At the DD-RSH-CAM level, interstitial W in cubic InAl<sub>3</sub>As<sub>4</sub> (space group P-43m) (ordered alloy) shows a distance from the W atom to its nearest neighbour, Al (charge +3) of 2.72 Å, a distance from the W atom to its nearest neighbour, Al (charge +2) of 2.59 Å, a distance from the W atom to its nearest neighbour, Al (charge +1) of 2.58 Å and a distance from the W atom to its nearest neighbour, Al (charge 0) of 2.56 Å.